DFT results

crystal, system, functional, remark, result
amorphous InGaZnO4 with 6.9 OH per nm², "reaction [C4H9S]* + MoO2Cl2 → Cl* + [C4H9S]MoO2Cl at a full inhibitor layer of butanethiol (bound by BuSH + OH* → C4H9S* + H2O; 5.2 per nm²), less one molecule per cell,, 1.16 nm² cell, gas at 10 Pa", transition-state theory on r2SCAN+rVV10, not checked against measurements; an unconfirmed saddle; one patch of a glass that a learned potential made; the separated products may be too high; the slab has a lower form; with estimated vibrations, "log10 of the net rate per site in s⁻¹ at 250 °C, ignoring competing reactions 3.4; log10 of the net rate per site in s⁻¹ at 400 °C, ignoring competing reactions 2.7; log10 of the net rate per site in s⁻¹ at 550 °C, ignoring competing reactions 2.3"
clean (110) facet of W, "reaction Mo(NtBu)2(NMe2)2 → Mo(NtBu)2(NMe2)* + NMe2* (Mo(NtBu)2(NMe2)2 = bis(tert-butylimido)bis(dimethylamido)molybdenum), at a gas pressure of 10 Pa, in a 1.48 nm² simulation cell", transition-state theory on rev-vdW-DF2//r2SCAN+rVV10, this method missed its lab check on sticking probabilities; a higher saddle may lie on the way; the saddle may be that of another motion, "log10 of the net rate per site in s⁻¹ at 150 °C, ignoring competing reactions 4.2; log10 of the net rate per site in s⁻¹ at 250 °C, ignoring competing reactions 4.1; log10 of the net rate per site in s⁻¹ at 350 °C, ignoring competing reactions 4.0; log10 of the net rate per site in s⁻¹ at 450 °C, ignoring competing reactions 3.9"